First-principles data

crystal, system, method, remark, result
the reactant complex of the gas-phase abstraction Ir(MeCp)(chd) + F → Ir(cyclo[CH2CHCHCHCHCH])(MeCp) + HF, "doublet; chd: 1,3-cyclohexadiene", PW6B95-D3(BJ)//ωB97X-D3(BJ), not checked against measurements, enthalpy at 298 K relative to the separated reactants -214.7 kJ/mol
Ge(110) with adsorbed H covering the rest of the surface, "band of the Ge-H stretch of GeH bonded to three Ge (one mode per cell) beside the reacting site before the step SiH3CH3(g) → SiH2CH3* + H* (at two bonded surface atoms (bare Ge and bare Ge)), A_cell = 1.4 nm²", r2SCAN+rVV10, -, harmonic wavenumber 2020 cm-1; anharmonic wavenumber (Morse estimate) 1939 cm-1; harmonic wavenumber with D in place of H 1438 cm-1
bare β-Si3N4(0001), "surface N atom (bonded to H and 2 Si; 0.3 Å below the adsorbate-free surface's top heavy atom) beside reacted Ta(NMe2)5 (split into C8H23N4Ta (on N and Si), H (on N) and C2H6N (on Si)), coverage 0.67 per nm²", HSE06 ΔSCF on r2SCAN+rVV10 geometries, "its lab check passed, but had no case like this; the surface is metastable, as it has a lower form; other products may be lower", "core-level N 1s binding energy (from the vacuum level of the adsorbate-free surface, calibrated to one measured line) 403.44 eV; core-level N 1s binding-energy shift (relative to the substrate's own line) 0.79 eV"
3C-SiC (F-43m) with Zn on 3.12% of the Si sites (1.5×10²¹ cm⁻³), "periodic array of neutral dopants, at the undoped r2SCAN lattice, no spin-orbit coupling", LAK on r2SCAN geometries, not checked against measurements; its carriers are neither clearly free nor bound; the valence band edge is ill-defined, calculated mean energy of the lowest minority-spin impurity band in the gap (above the valence band edge) 0.20 eV; calculated bottom of the lowest minority-spin impurity band in the gap (above the valence band edge) 0.00 eV; calculated top of the lowest minority-spin impurity band in the gap (above the valence band edge) 0.66 eV; filling of the lowest minority-spin impurity band in the gap 92 %; share on Zn of the lowest minority-spin impurity band in the gap 19 %; share on Zn's neighbors of the lowest minority-spin impurity band in the gap 42 %